Simulation summary

H interstitial near the Al₂O₃/Al₀.₂₅Ga₀.₇₅N(0001) interface, depth 2.4 Å in amorphous Al₂O₃ from interface 1 (Ga-polar (0001) Al₀.₂₅Ga₀.₇₅N/a-Al₂O₃), q = +1: bonded to 1 O, q = -1: bonded to 3 Al; HISS (remark: one site in one model; one charge is only metastable; its depth differs with its charge; the same calculation in HSE06 missed its lab check); ε(+1/0) − E_VBM, Al₀.₂₅Ga₀.₇₅N: 5.28 eV
an N vacancy near the interface of pseudomorphic Al0.25Ga0.75N on GaN(0001), 3.5 Å into the Al0.25Ga0.75N from interface 1, the Ga face, (0001), of GaN against Al0.25Ga0.75N, at a site bonded to 1 Al + 3 Ga; HSE06 (remark: one site in one model; one charge is only metastable; this method missed its lab check); ε(0/-1) − E_VBM, Al₀.₂₅Ga₀.₇₅N: 3.57 eV; CTL (0/-1) depth below the Al₀.₂₅Ga₀.₇₅N CBM: 0.14 eV
N vacancy near the interface of Si₃N₄ on the polar faces of Al₀.₂₅Ga₀.₇₅N, 2.3 Å deep in a-Si₃N₄ on N-face Al₀.₂₅Ga₀.₇₅N (000-1), interface 2, 3 Si neighbours; HISS (remark: one site in one model; one charge is only metastable; the glass itself may hold the carrier; the defect moves or rebonds away from this site; includes a wider rearrangement of the stack; a lower state of another sort isn't counted; not converged with the cell's size; the same calculation in HSE06 missed its lab check); ε(+3/+2) − E_VBM, Al₀.₂₅Ga₀.₇₅N: 5.11 eV
interstitial hydrogen near the interfaces of SiO₂ with the two polar faces of Al₀.₂₅Ga₀.₇₅N, 4.8 Å into the Al0.25Ga0.75N from interface 2, the N face, (000-1), of Al0.25Ga0.75N against SiO2, bonded to 1 N at charge +1, bonded to 2 Al + 1 Ga at charge -1; TASK (remark: one site in one model; one charge is only metastable; the same calculation in HSE06 missed its lab check); ε(+1/0) − E_VBM, Al₀.₂₅Ga₀.₇₅N: 3.73 eV